Calculated properties

crystal, symmetry, case, theory, remark, highest zone-center phonon [cm⁻¹]
cubic Ag5Y, #216, -, PBEsol, without LO-TO splitting, 267
monoclinic Cs2S3Si, #12, "-2.25% uniaxial strain along [010], other dimensions held", PBEsol, without LO-TO splitting, 575
tetragonal GeMo2Si7W2, #107, at 3 GPa, PET-MAD-S 1.6 (machine-learned potential), without LO-TO splitting, 439
BaRu2O6, P-31m, -, PBEsol, without LO-TO splitting, 657
cubic AgPd2Zn, #225, at 16 GPa, HISS, without LO-TO splitting, 236
orthorhombic Al4As3Bi2In, #44, -, PBEsol, without LO-TO splitting, 339
orthorhombic Lu2Mn3NiSn4, #21, on the lattice of Lu2Mn3NiGe4, PBEsol, without LO-TO splitting, 393
rhombohedral CdIn4O8Zn, #160, -, MACE-MPA-0 (machine-learned potential), without LO-TO splitting, 590
AsSI, P21/m, -, r2SCAN+D3(BJ), without LO-TO splitting, 344
tetragonal B2LaNRh2, #139, -, MACE-MPA-0 (machine-learned potential), without LO-TO splitting, 853
tetragonal Ba3CaSe4, #123, -4.5% uniaxial strain along [110], r2SCAN+D3(BJ)-ATM, without LO-TO splitting, 189
tetragonal Al3Ru2, #139, -, PBEsol, without LO-TO splitting, 411
orthorhombic AsGaO4, #65, -, SevenNet-0 (machine-learned potential), without LO-TO splitting, 791
rhombohedral Ba2InMg3, #166, on the lattice of Ba2Mg3Al, SevenNet-0 (machine-learned potential), without LO-TO splitting, 159
triclinic CsKSSb2Se3, #1, "-2.25% biaxial strain in the (001) plane, other dimensions held", PBEsol, without LO-TO splitting, 317
AgLa2Y, P4mm, -, MACE-MPA-0 (machine-learned potential), without LO-TO splitting, 105